Calculated properties

Task: estimate the r2SCAN+rVV10 with HSE06 band edges result for Sb(Te) in α-GeTe (dopant-favourable growth limit, (Δμ_Sb, Δμ_Te) = (-0.28, -0.08) eV with respect to the elements) (remark: not checked against measurements).
Answer: defect formation energy at the valence band maximum (q = -1) 0.88 eV and formation energy for EF in the middle of the band gap 0.52 eV

Q: What does r2SCAN with HSE06 band edges give for O(i) in diamond-cubic Ge in No. 227 (best-case growth conditions for incorporation, μ_O = -2.73 eV with the elemental standard state as zero) (remark: an unsure finite-size correction; a lower state may be missing; not checked against measurements)?
A: The defect formation energy at the valence band maximum (q = 0) is 1.44 eV and the formation energy for EF in the middle of the band gap is 1.44 eV.

Q: What does HSE give for an erbium substitutional on carbon in 4H-silicon carbide (Wyckoff 2a site with 4 Si neighbours, mean distance 1.89 Å, chemical potentials set to the elemental phases) (remark: an unsure finite-size correction; the guest's 4f shell is frozen; not checked against measurements)?
A: The defect formation energy at the valence band maximum (q = +5) is 4.47 eV.

Q: What does r2SCAN with HSE06 band edges give for Mg(Al) in Al3YN4 in No. 8 (ordered alloy structure, 2a position with 4 bonds to N averaging 1.95 Å in the host, growth conditions minimizing the defect formation energy, μ − μ(element) = -0.85 eV for Mg and -2.23 eV for Al) (remark: the host itself is unstable; the chemical potentials are unsure; not checked against measurements)?
A: The defect formation energy at the valence band maximum (q = +1) is 0.20 eV, the defect formation energy at the valence band maximum (q = -1) is 1.99 eV and the formation energy for EF in the middle of the band gap is 0.13 eV.

Task: estimate the r2SCAN with HSE06 band edges result for W(i) in ZrHfO4 in No. 65 (best-case growth conditions for incorporation, μ_W = 0 eV with the elemental standard state as zero) (remark: a lower state may be missing; not checked against measurements).
Answer: defect formation energy at the valence band maximum (q = +3) -5.23 eV, defect formation energy at the valence band maximum (q = +2) -2.13 eV, defect formation energy at the valence band maximum (q = +1) 1.44 eV, defect formation energy at the valence band maximum (q = 0) 5.36 eV, defect formation energy at the valence band maximum (q = -1) 10.12 eV and defect formation energy at the valence band maximum (q = -2) 14.70 eV

Q: What does r2SCAN with HSE06 band edges give for Mg(i) in corundum-type Ga2O3 (best-case growth conditions for incorporation, μ_Mg = -3.07 eV with the elemental standard state as zero) (remark: a lower state may be missing; not checked against measurements)?
A: The defect formation energy at the valence band maximum (q = +2) is -3.81 eV and the formation energy for EF in the middle of the band gap is 0.82 eV.

Task: estimate the r2SCAN+rVV10 with HSE06 band edges result for interstitial Ta in trigonal Te in P3121 (in the growth that favours it most, with chemical potentials relative to the elements of -1.47 eV for Ta) (remark: an unsure finite-size correction; a lower state may be missing; not checked against measurements).
Answer: defect formation energy at the valence band maximum (q = +3) 2.02 eV, defect formation energy at the valence band maximum (q = +2) 2.21 eV, defect formation energy at the valence band maximum (q = +1) 2.61 eV, defect formation energy at the valence band maximum (q = 0) 3.06 eV, defect formation energy at the valence band maximum (q = -1) 3.56 eV and formation energy for EF in the middle of the band gap 2.82 eV

Q: What does r2SCAN+rVV10 with HSE06 band edges give for interstitial Cu in In4AsP3 in P-43m (an ordered alloy, in the growth that favours it most, with chemical potentials relative to the elements of 0 eV for Cu) (remark: a lower state may be missing; not checked against measurements)?
A: The defect formation energy at the valence band maximum (q = +1) is 0.39 eV and the formation energy for EF in the middle of the band gap is 0.96 eV.

Task: estimate the r2SCAN+rVV10 with HSE06 band edges result for Cl(i) in h-BN (best-case growth conditions for incorporation, μ_Cl = -1.2 eV with the elemental standard state as zero) (remark: a lower state may be missing; not converged with the cell's size; not checked against measurements).
Answer: defect formation energy at the valence band maximum (q = +1) 3.17 eV, defect formation energy at the valence band maximum (q = 0) 4.34 eV, defect formation energy at the valence band maximum (q = -1) 6.27 eV and formation energy for EF in the middle of the band gap 3.51 eV

Task: estimate the r2SCAN with HSE06 band edges result for W(Mg) in rutile MgF2 (dopant-favourable growth limit, (Δμ_W, Δμ_Mg) = (0, -4.76) eV with respect to the elements) (remark: an unsure finite-size correction; not checked against measurements).
Answer: defect formation energy at the valence band maximum (q = +4) -8.63 eV, defect formation energy at the valence band maximum (q = +3) -8.30 eV and defect formation energy at the valence band maximum (q = +2) -6.76 eV

Task: estimate the r2SCAN with HSE06 band edges result for Co(Ge) in zinc-blende GeSi (dopant-favourable growth limit, (Δμ_Co, Δμ_Ge) = (-1.23, 0) eV with respect to the elements) (remark: not checked against measurements).
Answer: defect formation energy at the valence band maximum (q = +1) 2.91 eV, defect formation energy at the valence band maximum (q = 0) 2.97 eV, defect formation energy at the valence band maximum (q = -1) 3.66 eV, defect formation energy at the valence band maximum (q = -2) 4.60 eV, defect formation energy at the valence band maximum (q = -3) 6.18 eV and formation energy for EF in the middle of the band gap 2.97 eV

Q: What does r2SCAN+rVV10 with HSE06 band edges give for Sb(As) in alpha-As2Te3 (4i site, CN = 3 (Te), d_avg = 2.67 Å, optimal growth limit for incorporation, with μ_Sb − μ_Sb(elemental) = -0.31 eV and μ_As − μ_As(elemental) = 0 eV) (remark: not checked against measurements)?
A: The defect formation energy at the valence band maximum (q = 0) is 0.00 eV, the defect formation energy at the valence band maximum (q = -2) is 1.88 eV and the formation energy for EF in the middle of the band gap is 0.00 eV.

Task: estimate the r2SCAN with HSE06 band edges + a hydrogenic model with r2SCAN's band mass result for Se(As) in CuAu-I AlGaAs2 (alloy with ordered site occupancies, growth conditions best suited to forming the defect, μ_Se − μ_Se(elemental) = -1.45 eV, μ_As − μ_As(elemental) = -0.9 eV) (remark: not checked against measurements).
Answer: defect formation energy at the valence band maximum (q = 0) 1.25 eV

Task: estimate the r2SCAN with HSE06 band edges result for Ru(La) in A-La2O3 (at chemical potentials of 0 eV (Ru) and 0 eV (La) with respect to the elemental reference phases) (remark: not checked against measurements).
Answer: defect formation energy at the valence band maximum (q = -2) 14.81 eV, defect formation energy at the valence band maximum (q = -3) 18.92 eV and formation energy for EF in the middle of the band gap 7.93 eV

Q: What does r2SCAN with HSE06 band edges give for Cr(Mg) in Al2MgO4 spinel in No. 227 (dopant-favourable growth limit, (Δμ_Cr, Δμ_Mg) = (0, -2.14) eV with respect to the elements) (remark: not checked against measurements)?
A: The defect formation energy at the valence band maximum (q = +2) is -5.32 eV, the defect formation energy at the valence band maximum (q = +1) is -2.63 eV, the defect formation energy at the valence band maximum (q = 0) is 1.47 eV, the defect formation energy at the valence band maximum (q = -1) is 7.56 eV and the formation energy for EF in the middle of the band gap is 0.96 eV.

Q: What does HSE give for B(N) in Si2CN4 in No. 41 (substitution at the 8b Wyckoff site, 1-fold coordinated by carbon, mean distance 1.21 Å, chemical potentials set to those of the pure elements) (remark: not checked against measurements)?
A: The defect formation energy at the valence band maximum (q = -2) is 12.31 eV.

Q: What does r2SCAN with HSE06 band edges give for Zn(i) in baddeleyite (ZrO2) (best-case growth conditions for incorporation, μ_Zn = 0 eV with the elemental standard state as zero) (remark: a lower state may be missing; not checked against measurements)?
A: The defect formation energy at the valence band maximum (q = +2) is -3.84 eV, the defect formation energy at the valence band maximum (q = +1) is 0.55 eV, the defect formation energy at the valence band maximum (q = 0) is 4.34 eV and the formation energy for EF in the middle of the band gap is 1.37 eV.

Q: What does r2SCAN with HSE06 band edges + a hydrogenic model with r2SCAN's band mass give for Al(Zn) in wurtzite ZnO in No. 186 (dopant-favourable growth limit, (Δμ_Al, Δμ_Zn) = (-3.57, 0) eV with respect to the elements) (remark: not checked against measurements)?
A: The defect formation energy at the valence band maximum (q = 0) is 0.21 eV.

Task: estimate the r2SCAN+rVV10 with HSE06 band edges result for Na on W's site in 2H-WS2 in P63/mmc (in the growth that favours it most, with chemical potentials relative to the elements of -1.89 eV for Na and -2.49 eV for W) (remark: not checked against measurements).
Answer: defect formation energy at the valence band maximum (q = 0) 4.45 eV, defect formation energy at the valence band maximum (q = -1) 4.73 eV, defect formation energy at the valence band maximum (q = -2) 5.73 eV and formation energy for EF in the middle of the band gap 3.94 eV

Q: What does r2SCAN+rVV10 with HSE06 band edges + a hydrogenic model with r2SCAN's band mass give for I on P's site in zinc-blende InP in F-43m (in the growth that favours it most, with chemical potentials relative to the elements of -1.06 eV for I and -0.71 eV for P) (remark: not converged with the cell's size; not checked against measurements)?
A: The defect formation energy at the valence band maximum (q = +1) is 1.06 eV and the defect formation energy at the valence band maximum (q = 0) is 2.47 eV.

Q: What does r2SCAN with HSE06 band edges give for Fe(i) in B4C in No. 8 (best-case growth conditions for incorporation, μ_Fe = -0.38 eV with the elemental standard state as zero) (remark: a lower state may be missing; not checked against measurements)?
A: The defect formation energy at the valence band maximum (q = +2) is 1.94 eV, the defect formation energy at the valence band maximum (q = +1) is 2.36 eV, the defect formation energy at the valence band maximum (q = 0) is 4.19 eV, the defect formation energy at the valence band maximum (q = -1) is 7.01 eV, the defect formation energy at the valence band maximum (q = -2) is 10.50 eV and the defect formation energy at the valence band maximum (q = -3) is 14.86 eV.

Q: What does r2SCAN with HSE06 band edges give for Ag(Hf) in m-HfO2 (dopant-favourable growth limit, (Δμ_Ag, Δμ_Hf) = (0, -9.21) eV with respect to the elements) (remark: not checked against measurements)?
A: The defect formation energy at the valence band maximum (q = +1) is 3.41 eV, the defect formation energy at the valence band maximum (q = 0) is 4.28 eV, the defect formation energy at the valence band maximum (q = -1) is 5.39 eV, the defect formation energy at the valence band maximum (q = -2) is 7.60 eV, the defect formation energy at the valence band maximum (q = -3) is 10.64 eV and the formation energy for EF in the middle of the band gap is 1.92 eV.

Q: What does HSE give for Si(i) in sphalerite ZnTe (μi = μi(pure element) for every species) (remark: a lower state may be missing; the guest may have taken a host atom's site; not checked against measurements)?
A: The defect formation energy at the valence band maximum (q = -2) is 7.78 eV.

Q: What does r2SCAN with HSE06 band edges give for interstitial Al in beta-Si3N4 in P63/m (in the growth that favours it most, with chemical potentials relative to the elements of -1.02 eV for Al) (remark: a lower state may be missing; an unsure finite-size correction; not checked against measurements)?
A: The defect formation energy at the valence band maximum (q = +3) is -0.78 eV, the defect formation energy at the valence band maximum (q = -4) is 25.21 eV and the defect formation energy at the valence band maximum (q = -5) is 30.76 eV.

Q: What does r2SCAN with HSE06 band edges give for Ti(i) in diamond (C) (best-case growth conditions for incorporation, μ_Ti = -2.09 eV with the elemental standard state as zero) (remark: a lower state may be missing; not converged with the cell's size; not checked against measurements)?
A: The defect formation energy at the valence band maximum (q = +1) is 18.02 eV, the defect formation energy at the valence band maximum (q = 0) is 19.19 eV, the defect formation energy at the valence band maximum (q = -1) is 23.16 eV and the formation energy for EF in the middle of the band gap is 19.19 eV.

Q: What does r2SCAN with HSE06 band edges give for Re(Mg) in periclase (MgO) (dopant-favourable growth limit, (Δμ_Re, Δμ_Mg) = (0, -3.48) eV with respect to the elements) (remark: an unsure finite-size correction; not checked against measurements)?
A: The defect formation energy at the valence band maximum (q = +4) is -5.68 eV and the defect formation energy at the valence band maximum (q = +3) is -5.28 eV.

Q: What does r2SCAN with HSE06 band edges + a hydrogenic model with r2SCAN's band mass give for Ag(i) in B-Ta2O5 in No. 15 (best-case growth conditions for incorporation, μ_Ag = 0 eV with the elemental standard state as zero) (remark: a lower state may be missing; not checked against measurements)?
A: The defect formation energy at the valence band maximum (q = 0) is 3.94 eV.

Q: What does r2SCAN+rVV10 with HSE06 band edges give for La(Ge) in α-GeSe in No. 62 (dopant-favourable growth limit, (Δμ_La, Δμ_Ge) = (-5.33, 0) eV with respect to the elements) (remark: not converged with the cell's size; not checked against measurements)?
A: The defect formation energy at the valence band maximum (q = +1) is 0.33 eV and the formation energy for EF in the middle of the band gap is 1.01 eV.

Task: estimate the r2SCAN+rVV10 with HSE06 band edges result for Hf(In) in zinc-blende InSb (dopant-favourable growth limit, (Δμ_Hf, Δμ_In) = (-0.89, 0) eV with respect to the elements) (remark: an unsure finite-size correction; not checked against measurements).
Answer: defect formation energy at the valence band maximum (q = +1) 1.38 eV and formation energy for EF in the middle of the band gap 1.56 eV

Q: What does HSE give for C(Y) in YAG (Al5Y3O12) in No. 230 (μi = μi(pure element) for every species) (remark: a hybrid suits this metal reservoir poorly; not checked against measurements)?
A: The defect formation energy at the valence band maximum (q = -3) is 27.34 eV.

Q: What does r2SCAN+rVV10 with HSE06 band edges give for Cr(Mo) in 2H-MoS2 in No. 194 (dopant-favourable growth limit, (Δμ_Cr, Δμ_Mo) = (-2.66, -2.97) eV with respect to the elements) (remark: the defect may not keep this charge in a larger cell; not checked against measurements)?
A: The defect formation energy at the valence band maximum (q = -2) is 3.76 eV.

Task: estimate the r2SCAN with HSE06 band edges result for a boron-on-dysprosium substitution in dysprosium(III) oxide in Ia-3, No. 206 (on the 8a site with 6 O neighbours at a mean 2.28 Å, with chemical potentials relative to the elements of 0 eV for B and 0 eV for Dy) (remark: an unsure finite-size correction; the guest's 4f shell is frozen; not checked against measurements).
Answer: defect formation energy at the valence band maximum (q = +4) 2.41 eV